[r2SCAN+rVV10] AuSn5Te4 (I4/mmm, tetragonal), 197Au Mössbauer spectrum: quadrupole splitting (QS) at the Au site = -1.08 mm/s, Vzz at the Au nucleus = -10.2 ×10²¹ V/m², Au quadrupolar asymmetry parameter ηQ = 0.00
[HSE] VOIBr2 (P-1, triclinic): calculated band gap Eg = 1.2 eV
[r²SCAN] ZnGa2SeS3 (P1): rms displacement u_rms of Zn along [100] at T = 298 K = 0.105 Å, RMS atomic displacement (Zn, b axis, 298 K) = 0.103 Å, r.m.s. amplitude of thermal vibration of Zn along the c-axis at T = 298 K = 0.107 Å, rms displacement u_rms of Ga along [100] at T = 298 K = 0.097 Å, RMS atomic displacement (Ga, b axis, 298 K) = 0.097 Å, r.m.s. amplitude of thermal vibration of Ga along the c-axis at T = 298 K = 0.092 Å
[r²SCAN] SrRuIrGe2 (I-4m2): unsigned quadrupole coupling constant (QCC) of Ru = 25.6 MHz, highest Ru NQR frequency = 7.67 MHz, Vzz at the Ir nucleus = 14.6 ×10²¹ V/m², Ir quadrupolar asymmetry parameter ηQ = 0.00, unsigned quadrupole coupling constant (QCC) of Ir = 288 MHz, highest Ir NQR frequency = 144 MHz
[r²SCAN] Zr3Cu2Al (P4/mmm, tetragonal): modulus of elasticity in shear = 41.0 GPa, elastic modulus = 110 GPa, universal anisotropy = 0.90
[r2SCAN+rVV10 with HSE06 band edges] Ca2SiO4(100)/PbS(110) (remark: this method missed its lab check): barrier height for electrons going from PbS to Ca2SiO4 = 2.44 eV
[r²SCAN] Ru3Al2B2 (Cmmm, orthorhombic), neutral missing Al atom (v_Al), in the aluminum-rich limit (remark: ends as B on Al's site, 3.9 Å from a vacancy of B): change in net magnetisation = 0.0 μ_B
[r2SCAN shifted to the HSE06 gap] Y3CuSe6 (P2_1/m, monoclinic): refractive index n (λ = 589 nm) = 2.95
[r2SCAN+rVV10 shifted to the HSE06 gap] K3Ce3ZrS8 (R-3m, rhombohedral): no(589 nm) = 2.18, refractive index n in the crystallographic c direction at λ = 589 nm = 1.99
[r²SCAN] TaRuAu (I4mm, tetragonal): Vzz at the Au nucleus = -20.9 ×10²¹ V/m², Au quadrupolar asymmetry parameter ηQ = 0.00, unsigned quadrupole coupling constant (QCC) of Au = 277 MHz, highest Au NQR frequency = 138 MHz
[r2SCAN + spin-orbit coupling] KBiMnCl6 (P-31c, trigonal): manganese orbital moment m_orb for S ∥ c = 0.005 μ_B, μ_orb of Mn (spins ∥ [1 −1 0]) = 0.006 μ_B
[r2SCAN+rVV10] ZrMo2O8 (P-3m1, trigonal), neutral missing O atom (v_O), 2d site at (1/3, 2/3, 0.62), O-rich limit: unrelaxed defect formation energy = 5.14 eV, change in net magnetisation = 0.0 μ_B
[r²SCAN] Zn2SnGeN4 (Pmn2_1, orthorhombic): Kurtz–Perry effective second-harmonic generation coefficient dKP = 2.57 pm/V
[r2SCAN + spin-orbit coupling] orthorhombic Cr7C3: magnetocrystalline anisotropy constant = 0.086 MJ/m³, magnetic anisotropy energy (MAE) = 0.0085 meV per magnetic atom
[r²SCAN] Ti3CrIr2 (P4/mmm, tetragonal), 193Ir Mössbauer spectrum: quadrupole splitting (QS) at the Ir site = -1.99 mm/s, Vzz at the Ir nucleus = -12.9 ×10²¹ V/m², Ir quadrupolar asymmetry parameter ηQ = 0.00
[r2SCAN with HSE06 band edges] CaSnO3 (R-3, rhombohedral), N dopant on an O site (N_O), at the allowed chemical potentials that minimize its formation energy: energy of formation for net charge +2 with the electron chemical potential at the VBM = -0.01 eV, energy of formation for net charge 0 with the electron chemical potential at the VBM = 3.32 eV, energy of formation for net charge -1 with the electron chemical potential at the VBM = 6.07 eV